First-principles data

otherwise hydrogen-terminated Si(110) surface, band of the bend of SiH bonded to two Cl and Si (the higher in wavenumber of 2 such; one mode per cell) at the reacting site after the step SiH2Cl2(g) → SiHCl2* + H* (at two bonded surface atoms (bare Si and bare Si)), 1.3 nm² surface cell; rev-vdW-DF2 (remark: not checked against measurements; the product may have lower forms); absolute IR intensity A per cell (E-field perpendicular to the surface): 0.0 km/mol
α-cristobalite SiO2(101) surface with 4.9 NH2/nm², band of the skeletal bend at N bonded to two C and Hf (mixed with the skeletal bend at Hf bonded to five N; the lower in wavenumber of 2 such; one mode per cell) at the reacting site after the step N-H* + Hf(NEtMe)4 → N-Hf(NEtMe)3* + HNEtMe, 1.6 nm² surface cell; DFT (PBEsol) (remark: not checked against measurements; one of several forms of this termination; the product may have lower forms; less sure, as it couples to atoms that were held; rough, from few k-points); in-plane IR intensity per cell (x + y): 43 km/mol